Calculated properties

Formula	System	Method	Remark	Defect formation energy E$_f$ for q = +1 [eV]
substitutional Sn on an Ga site near the amorphous HfO$_2$/amorphous InGaZnO$_4$ interface	6.2 Å into the amorphous InGaZnO4 from interface 1, at a site bonded to 4 O, Fermi level at the VBM of amorphous InGaZnO4, against grey Sn and α-Ga	DFT (r2SCAN)	one site in one model; not checked against measurements	-0.34